DFT results

RuNi₃Si₄ [Pm, no. 6] by DFT-r2SCAN → density of states within about 0.2 eV of the Fermi level 0.203 states/eV per atom